First-principles data

Sn₂AuSb in R-3m, No. 166
functional: r2SCAN
DOS within ~0.2 eV of EF: 0.388 states/eV per atom
mean carrier speed at the Fermi energy: 10.46 10⁵ m/s

MoV₂Si₂ in P4/mbm, No. 127
functional: HSE06
DOS within ~0.4 eV of EF: 0.500 states/eV per atom

Ag₂Au₅Pd₂(100) surface in C2/m, No. 12, slab thickness = 8.5 Å
functional: HSE06
computed bandgap energy: 0.00 eV

Sr4Sn2Bi5 in P2/m
functional: HSE06
computed bandgap energy: 0.00 eV

Al₃GaP₂As₂ in Cmm2, No. 35, point defect V_P⁰, 32-atom simulation cell
functional: DD-r2SCANH
remark: doubtful: a hybrid seldom loses a moment, so this one has probably kept a false state from its start
computed largest energy gap near the Fermi level: 1.395 eV
computed E_LUMO − E_HOMO: 0.000 eV
total magnetization of the cell: 0.000 μB
largest atomic spin magnetic moment: 0.002 μB

AlZn₄ in R-3m, No. 166
functional: MACE-MPA-0 (machine-learned potential)
average volume per atom: 15.5 A^3/atom

FeGdC₂ in Amm2, No. 38
functional: HISS
DOS within ~0.2 eV of EF: 0.187 states/eV per atom
spin polarisation near the Fermi level: 2.47 %
largest atomic spin magnetic moment: 6.997 μB

Cu₂Co₃Y in P6/mmm, No. 191, point defect Al_Co, site fraction 1/18
functional: PBEsol
DOS within ~0.4 eV of EF: 0.891 states/eV per atom
spin polarisation near the Fermi level: -47.55 %
total magnetization of the cell: 19.36 μB
largest atomic spin magnetic moment: 1.356 μB

NbSn2S6 in P-31m, sheet, 1 layer
functional: r2SCAN
DOS within ~0.2 eV of EF: 0.226 states/eV per atom

Al₂Ga₂InP₅(010) surface in Cm, No. 8, slab thickness = 7.8 Å
functional: HISS
ionization potential: 6.29 eV

MnReTa₂ in Pmma, No. 51
functional: MACE-MPA-0 (machine-learned potential)
E_f: -0.34 eV atom⁻¹

potassium silver carbonate in Pcca, No. 54
functional: LDA
remark: doubtful: it includes the strain energy of another functional's geometry
E_f: -1.53 eV atom⁻¹

ordered Hg₀.₅Zn₀.₅Se(010) surface in Cm, No. 8, slab thickness = 6.2 Å
functional: PBEsol
computed minimum direct band gap: 1.179 eV

AgPd₂Y₄ in R-3m, No. 166, point defect In_Pd, site fraction 1/8
functional: PET-OMat-S (machine-learned potential)
substitution energy E_sub: 0.82 eV

NbAu in Cmme
functional: HSE06
DOS within ~0.2 eV of EF: 0.584 states/eV per atom
mean carrier speed at the Fermi energy: 5.532 10⁵ m/s

Ti2Pt3Zn2 in R-3m, (0001) surface, 19.9 Å film
functional: r2SCAN+SOC
specific surface energy: 0.96 J/m^2

ZnKRbGe in Amm2, No. 38, point defect Pb_K, site fraction 1/8
functional: r2SCAN
a-axis length: 6.087 angstrom
b: 10.62 angstrom
unit-cell parameter c: 8.056 angstrom
average nearest-neighbor distance at the 15-coordinate dopant site: 3.778 angstrom
volumetric strain based on volume per atom: -1.087 %

Al₃Ru₆Nb₂Ti in Immm, No. 71
functional: r2SCAN
a-axis length: 4.328 angstrom
b: 6.119 angstrom
unit-cell parameter c: 12.98 angstrom
mass density: 8.898 g cm⁻³
⟨dNN⟩: 2.640 angstrom
shortest nearest-neighbor distance: 2.634 angstrom

M-fergusonite lutetium niobate, point defect Ag_Nb, site fraction 1/4
functional: r2SCAN+D3(BJ)-ATM
substitution energy E_sub: 13.16 eV

BaSrTe2 in R3m, (11-20) surface, 7.0 Å film
functional: r2SCAN+D4
electron affinity: 2.05 eV

HfY₂N₃ in P-3m1, No. 164
functional: r2SCAN
DOS within ~0.2 eV of EF: 0.177 states/eV per atom

SnGa₆AgCa₂ in C222, No. 21, point defect Ba_Ca, site fraction 1/6
functional: SOGGA11
remark: doubtful: it includes the strain energy of another functional's geometry
substitution energy E_sub: -0.23 eV

Hf2Zr3Al in Amm2
functional: HSE06
DOS within ~0.4 eV of EF: 0.557 states/eV per atom

mercury telluride in F-43m, No. 216, point defect P_Hg, site fraction 1/16
functional: r2SCAN
a-axis length: 6.579 angstrom
average nearest-neighbor distance at the 4-coordinate dopant site: 2.750 angstrom
volumetric strain based on volume per atom: 0.181 %

SnTa₂Se₄ in Cm, No. 8, point defect V_Se⁰ (3-fold site), 35-atom simulation cell
functional: r2SCAN
mean outward displacement of first-shell atoms from the defect site: -0.078 angstrom
displacement d_max of the most displaced host atom: 2.681 angstrom

Ni4Au3 in I4/mmm, (100) surface, 5.5 Å film
functional: r2SCAN
magnetic moment: 0.49 Bohr magnetons per atom

TiFe2Rh, (110) film, about 8 Å thick, with Os for the outermost Fe
functional: r2SCAN
DOS within ~0.2 eV of EF: 0.654 states/eV per atom
spin polarisation near the Fermi level: 16.42 %
largest atomic spin magnetic moment: 3.039 μB

hcp tin(0001) surface, slab thickness = 16.0 Å
functional: r2SCAN
⟨dNN⟩: 3.261 angstrom
height difference between the highest and lowest nuclei in the film: 13.94 angstrom
shortest nearest-neighbor distance: 3.261 angstrom

Rh₅Pd₃Mo in Imm2, No. 44
functional: PBEsol
DOS within ~0.4 eV of EF: 1.003 states/eV per atom
mixing enthalpy with respect to I4/mmm MoPd₈ and I4/mmm MoRh₈: 45.03 meV atom⁻¹

TiZrMg₄O₈ in P-1, No. 2
functional: AM05
remark: doubtful: it includes the strain energy of another functional's geometry
mixing enthalpy with respect to C2/m Mg₂ZrO₄ and C2/m Mg₂TiO₄: 8.126 meV atom⁻¹

ordered HfTe₁.₅Se₀.₅ in Pm, No. 6
functional: rev-vdW-DF2
E_f: -0.94 eV atom⁻¹

Ir₂LaSrGe₄(010) surface in Amm2, No. 38, slab thickness = 11.0 Å
functional: r2SCAN+SOC
DOS within ~0.2 eV of EF: 0.548 states/eV per atom